compound & case & method & remark & result \\
\hline
α-Al2O3 & vacancy on the O sublattice (VO), charge +1, spin 1/2, about C2 symmetry, nucleus: O with 4 Al at 1.86 to 2.00 Å, 1.93 Å from the atom with the most spin, mean of 2 alike & HSE06 & - & net p spin on the atom (in its PAW sphere) 0.017 electrons \\
gaseous diethyltellurium (TeEt2) & C atom (bonded to 2 H, C and Te; one of 2 alike), isolated gas-phase molecule & RPBE ΔSCF on r²SCAN+rVV10 geometries & its lab check passed, but lacked some of these elements & core-level C 1s binding energy (from the vacuum level, calibrated to one measured line) 290.43 eV; core-level C 1s binding-energy shift (relative to C bonded to 4 H in gaseous CH4) -0.41 eV \\
wurtzite GaN doped with 8.33% La on the cation sites & (0001) film, equibiaxial strain +1%, one SQS realization, cell contents Ga44La4N48 & LDA & not checked against measurements & electromechanical coupling kt² 3.2 % \\
bixbyite Y2O3 & H interstitial (H(i)), charge 0, spin 1/2, about C3 symmetry, nucleus: Y with 6 O at 2.25 to 2.33 Å, 4.2 Å from the atom with the most spin, mean of 3 alike & HSE06 & this charge is never the stable one; the isotropic part lacks core polarization & principal ⁸⁹Y hyperfine value (smallest in size) -0.19 MHz; principal ⁸⁹Y hyperfine value (middle in size) -0.22 MHz; principal ⁸⁹Y hyperfine value (largest in size) -0.57 MHz \\
rutile-type TiO2 & (100) film strained 50% of the way to the lattice of IrO2, space group Pnn2, the ideal rutile cell's axes & r²SCAN+rVV10 & not checked against measurements; functionals give different space groups & lattice constant a 4.546 Å; lattice constant b 4.529 Å; lattice constant c 3.056 Å; volume per formula unit 31.45 Å³ \\
the reaction CH3CH2OH* → CH3CHOH* + H* on Mo(110) precovered with 5.3 Br per nm² & 1.12 nm² cell & RPBE//rev-vdW-DF2 & not checked against measurements; the layer rearranges into a higher form than its reference, and a lower one may exist & reaction energy (each species adsorbed separately) 0.57 eV \\
adsorbed CH3CO2H on the bare (10-10) facet of GaN & non-dissociative adsorption, θ = 1.01 nm⁻² & r²SCAN+rVV10 & at best metastable, as a reacted form is lower in r2SCAN+rVV10 & net Bader charge on the adsorbate -0.36 e; vacuum level shift on adsorption 0.56 eV \\
β-Si3N4(0001) with 6.0 NH2 and 6.0 NH per nm², after Br-for-NH2 exchange at 6.0 per nm² & removal of one surface atom as SiBr4(g), surface area of 1.50 nm² per cell & r²SCAN+rVV10 & not checked against measurements; an upper bound & removal energy (at the easiest site found, with any ligands taken from the surface) 8.33 eV \\
gaseous W2F8S2 in the saturated vapor over solid WSF4 & chain structure, space group Pca21, 8 formula units per primitive cell & r²SCAN+rVV10//rev-vdW-DF2 & the same calculation in rev-vdW-DF2 missed its lab check on differences between like compounds; melting and decomposition are ignored & mole fraction (at the temperature where the vapor pressure is 1 Torr) 0.0026 \\
wurtzite AlN doped with 16.7% Lu on the cation sites & (0001) layer biaxially strained by +1%, one quasi-random Al40Lu8N48 structure, one polar domain & LDA & not checked against measurements & piezoelectric constant e33 2.29 C/m²; piezoelectric constant e31 -0.73 C/m²; piezoelectric constant e15 -0.28 C/m²; piezoelectric constant e31,f of a clamped film -1.86 C/m² \\
amorphous InGaZnO_x (In/Ga/Zn molar ratio 2/2/1) & O atom (bonded to 2 Ga and 1 Zn at 1.86 to 2.13 Å), non-defective cell, melt-quench realization 2 & r2SCAN & such values missed their lab check; a learned potential made the glass & quadrupole coupling C_Q of ¹⁷O 4.67 MHz; field-gradient asymmetry η 0.57 \\
a-HfO2 on a-InGa3Zn2O8 & model's 2 O atoms bonded to two Ga, one Hf and one In in the amorphous InGa3Zn2O8 in a stack & PBEsol on HSE06 geometries & atoms' shifts narrowly missed their lab check; one small model of the interface & mean initial-state O 1s binding-energy shift (relative to the mean line inside the amorphous InGa3Zn2O8) 0.15 eV; lowest initial-state O 1s binding-energy shift (relative to the mean line inside the amorphous InGa3Zn2O8) -0.07 eV; highest initial-state O 1s binding-energy shift (relative to the mean line inside the amorphous InGa3Zn2O8) 0.37 eV \\
wurtzite AlN doped with 16.7% Y on the cation sites & (0001) layer biaxially strained by +1%, one quasi-random Al40Y8N48 structure, one polar domain & r2SCAN & the same calculation in r2SCAN+rVV10 missed its lab check & piezoelectric constant d33,f of a clamped film (along its normal) 7.02 pm/V \\
bare Ge(001)-2×1 surface & reaction Si3H8(g) → SiH(SiH3)2* + H* (dissociative adsorption) at neighbouring atoms of two dimers in one row (bare Ge and bare Ge), A = 2.56 nm² per surface cell & r²SCAN+rVV10 & - & Si-Ge distance at the transition state (a bond that the reaction forms) 2.79 Å; H-Ge distance at the transition state (a bond that the reaction forms) 1.87 Å; Si-H distance at the transition state (a bond that the reaction breaks) 1.71 Å; lower bound on the transition state's imaginary frequency 125 cm-1 \\
reaction Mo(N(CH3)2)2(NH2)* → Mo(N(CH3)2)(NH2)* + N(CH3)2* on Mo/N-terminated β-Mo2N(001) & - & RPBE//rev-vdW-DF2 & - & activation barrier from the adsorbed reactant 1.22 eV \\
gaseous ZnEt2(C2H4) & - & PBE0-D3(BJ) & - & shortest Zn-C distance (centre to ligand) 1.946 Å; longest Zn-C distance (centre to ligand) 3.172 Å; intrinsic atomic orbital charge on the central Zn 1.16 e; Bader charge on the central Zn 0.80 e \\
pseudomorphic Cu on Os(0001) & 1 monolayer & r²SCAN+rVV10 & - & work function 4.71 eV; shortest distance from the first layer to substrate Os 2.61 Å; Bader charge per atom of the first layer 0.03 e; magnitude of the top layer's Hirshfeld spin moment per atom 0.00 μB; top layer's d-band centre relative to the Fermi level -2.51 eV \\
BuNH2 adsorbed on hydroxylated anatase TiO2(001), with 4.7 terminal OH per nm² & coverage 0.78 per nm², reacted: C4H12N (with H from the surface, unbound) & HSE06-D3//r²SCAN+rVV10 & not checked against measurements; the real surface's reconstruction is left out; other products may be lower & reactive adsorption energy from the gas (negative if exothermic) -1.44 eV \\
amorphous InGaZnO4 of low density (4.75 g/cm³) & Ga atom (bonded to 4 O; 3.59 Å from the defect) at an O vacancy holding two H (charge +2; as one H on metal and a hydroxyl; the missing O was bonded to 2 In, 1 Ga and 1 Zn; nearest metals Ga at 1.9 Å, In at 2.2 Å, In at 2.6 Å, Zn at 2.6 Å and Zn at 3.5 Å) & LAK on r²SCAN geometries & such values missed their lab check; a learned potential made the glass; the sign means little, as η is near 1 & quadrupole coupling C_Q of ⁷¹Ga -19.6 MHz \\
hydroxylated m-ZrO2(-111) surface (4.5 bridging OH/nm²) & reaction O-H* + Mo(PhEt)2 → O-Mo(PhEt)(PhEt·H)* (Mo(PhEt)2 = bis(ethylbenzene)molybdenum), 1.33 nm² periodic slab, gas held at 10 Pa & transition-state theory on HSE06-D3(BJ)//r²SCAN+rVV10 & r2SCAN+rVV10 missed its lab check on sticking probabilities; a lower path may exist; with estimated vibrations & Arrhenius activation energy of the reaction from the adsorbed state (250 °C) 1.45 eV; log10 of the rate constant of the reaction from the adsorbed state in s⁻¹ (250 °C) -0.9; log10 of the reverse rate constant in s⁻¹ (250 °C) 5.8; log10 of the forward rate per site in s⁻¹, ignoring the reverse reaction (250 °C) -2.7 \\
isolated Sc⁰–Hg⁰ atom pair & most stable electronic state found within the spin-unrestricted approach & scalar-relativistic r²SCAN & - & net number of unpaired spins (0.7 Å apart) 3; net number of unpaired spins (0.8 Å apart) 3; net number of unpaired spins (0.9 Å apart) 3; net number of unpaired spins (1 Å apart) 3; net number of unpaired spins (1.1 Å apart) 3; net number of unpaired spins (1.2 Å apart) 3 \\
an O vacancy with added 2 H near the interface of amorphous SiO2 on amorphous InGaZnO4 (model 2) & 0.4 Å into the amorphous SiO2 from interface 1 & HSE06 & one site in one model; includes a wider rearrangement of the stack; the passivant doesn't stay bonded at the defect; binding against interstitial H probably comes from the glass's unlike sites, not an attraction; an unsure charge correction; its depth differs with its charge; not checked against measurements & binding energy (positive if bound) relative to 2 separate atoms of interstitial H 5.0 Å into the amorphous SiO2 (Fermi level at mid-gap of amorphous InGaZnO4) 1.70 eV \\
gas-phase dissociative electron attachment e⁻ + AlBr3(OMe2) → AlBr3⁻ + Me2O & - & B2GP-PLYP-D3(BJ)//ωB97X-D3(BJ) & not checked against measurements & thermochemical threshold energy at 0 K -0.12 eV \\
non-crystalline SiO2 with 4.1 surface OH groups per square nanometer & tricarbonyl(2,3-dimethylbutadiene)ruthenium adsorbed on a full inhibitor layer of bis(dimethylamino)dimethylsilane (bound by SiMe2(NMe2)2 + H* → SiC4H12N* + C2H7N; 2.1 per nm²), less one molecule per cell,, A = 1.45 nm² per cell & ωB97M-V//r²SCAN+rVV10 & not checked against measurements; one patch of a glass that a learned potential made; the reference layer relaxed to a lower form; the slab has a lower form & molecular adsorption energy (negative if bound) -0.76 eV \\